Calculated properties

COOH adsorbed on the (101̄5) face of ruthenium with an existing adlayer of 1.8 EtCp/nm², 1.69 nm² of surface per periodic cell; r2SCAN+rVV10//rev-vdW-DF2 (remark: the same calculation in rev-vdW-DF2 missed its lab check on clean surfaces); formation energy referenced to gas-phase H₂O, CH₄ and H₂: 0.76 eV
layered hexagonal (held flat) AlN with C on 2.08% of the anion sites and O on 2.08% of the anion sites, variable-cell relaxation to zero stress, Al₄₈CN₄₆O supercell; r2SCAN+rVV10 (remark: not checked against measurements); relative energy with respect to the wurtzite phase: 208.9 meV per formula unit
bare m-HfO₂(1̄11), band of the antisymmetric C-H stretch of CH3 bonded to Si (3 modes per cell) at the reacting site after the step SiMe2(NMe2)2 → SiMe2(NMe2)* + NMe2*, cell covering 1.3 square nanometres; rev-vdW-DF2 (remark: not checked against measurements; the product may have lower forms); I_IR per cell (E ⊥ surface): 7.9 km/mol
HfSiO₄ (hafnium silicate) in #141, N_O-P_Si associate, charge -1, spin 1/2, about C1 symmetry, nucleus: N with 1 P at 1.56 Å and 2 Hf at 2.10 to 2.20 Å, part of the defect, 4.35 Å from the atom with the most spin; DD-PBE0 on HSE06 geometries (remark: this charge is never the stable one); ¹⁴N isotropic hyperfine coupling constant: 0.89 MHz; ¹⁴N dipolar HFCC A_dip (A∥ = A_iso + 2A_dip): 0.08 MHz; e²Qq/h (¹⁴N): 1.58 MHz; N↑ − N↓ in the atom's Voronoi cell: 0.001 electrons
amorphous oxide with a metal composition of In:Ga:Zn = 2:3:1, Ga atom (bonded to 5 O; 2.85 Å from the defect) at interstitial H (charge -1; as a hydroxyl; nearest metals Ga at 2.5 Å, In at 2.7 Å, Ga at 2.9 Å, In at 2.9 Å and Ga at 3.1 Å); HSE06 on r2SCAN geometries (remark: such values missed their lab check; a learned potential made the glass; metals trap two of the electrons, and in HSE06 such forms are almost never as stable as charge +1); C_Q (e²qQ/h) of ⁷¹Ga: -27.1 MHz
bond scission in CH₃OH* to give CH₃* and OH* on Rh(111) with a pre-existing PF₃ adlayer of density 3.0 nm⁻², 1.01 nm² of surface per periodic cell; rev-vdW-DF2 (remark: not checked against measurements); reaction energy at infinite separation of the adsorbed species: -0.07 eV
β-Si₃N₄(0001) (6.0 NH₂/nm², 6.0 NH/nm²), Si atom (in Cl2H3N2Si; bonded to N and 2 Cl, and to N of the surface) of the adsorbed product of the step N-SiCl3* + N2H4 → N-SiCl2(NHNH2)* + HCl (earlier: SiCl4 binds at N-H and loses Cl as HCl), coverage = 0.67/nm2; HSE06 ΔSCF on r2SCAN+rVV10 geometries (remark: its lab check passed, but had no case like this; the product may have lower forms); Si 2p3/2 BE (vs. E_vac of the adsorbate-free surface, one-point calibration to experiment): 106.79 eV; Si 2p3/2 BE shift from the substrate signal: 2.11 eV
Ga-Zn-O in the amorphous phase (Ga:Zn at. ratio 5:1), Ga atom (bonded to 4 O; 3.17 Å from the defect) at an O vacancy holding one H (charge -1; as H on metal; the missing O was bonded to 3 Ga; nearest metals Ga at 1.9 Å, Ga at 2.0 Å, Ga at 2.5 Å, Ga at 2.9 Å and Zn at 3.0 Å); r2SCAN (remark: not checked against measurements; a learned potential made the glass; metals trap two of the electrons; includes a lasting rearrangement of the glass; without the cell's charged background, about 0.2 eV higher per unit of positive charge; with the core hole its sign may differ); initial-state contribution to the Ga 1s binding energy shift from the average over Ga atoms in the defect-free film: -0.50 eV; initial-state gallium 1s core-electron binding energy minus that of the same atom without the defect: -0.32 eV
single Pt atom adsorbed at a close-packed step of Nb(110); transition-state theory on PBEsol (remark: the same calculation in r2SCAN+rVV10 missed its lab check on barriers); adatom jump rate per path on the terrace at 25 °C: 370 s⁻¹; adatom jump rate per path on the terrace at 100 °C: 30000 s⁻¹; adatom jump rate per path on the terrace at 250 °C: 4.5e+06 s⁻¹; adatom jump rate per path on the terrace at 400 °C: 7.1e+07 s⁻¹
bare α-Al2O3(1-102), F atom (bonded to Al of the surface; accepting an H bond from O) of reacted HF (split into F (on Al) and H (on O)), coverage 0.82 per nm²; r2SCAN on r2SCAN+rVV10 geometries (remark: other products may be lower); Bader atomic charge q(F) in the electronic ground state: -0.86 e; Bader charge of F with the core hole (hole charge included): -0.01 e; increase in the adsorbate's Bader electron population with the core hole (an overestimate of the charge transfer): 0.15
amorphous oxide with a metal composition of In:Ga:Zn = 4:1:1, H atom (neighbours Zn at 1.64 Å (which has 4 O), In at 1.86 Å (4 O); nearest O at 2.44 and 2.53 Å) at interstitial H (charge -1; as H on metal; nearest metals Zn at 1.6 Å, In at 1.9 Å, Ga at 2.8 Å, In at 2.9 Å and Ga at 3.0 Å); HSE06 on r2SCAN geometries (remark: such values missed their lab check, which had only other elements; a learned potential made the glass; usually not the lowest form at this charge; includes a lasting rearrangement of the glass); ²H NMR quadrupolar coupling parameter C_Q: 0.053 MHz; quadrupolar asymmetry: 0.76
In-Zn-O in the amorphous phase (In:Zn at. ratio 1:5), Zn atom (bonded to 4 O; 2.35 Å from the defect) at interstitial H (charge +1; as a hydroxyl; nearest metals Zn at 2.4 Å, Zn at 2.4 Å, Zn at 2.5 Å, In at 2.7 Å and Zn at 2.7 Å); LAK on r2SCAN geometries (remark: such values missed their lab check; a learned potential made the glass); ⁶⁷Zn quadrupolar coupling constant C_Q: 13.1 MHz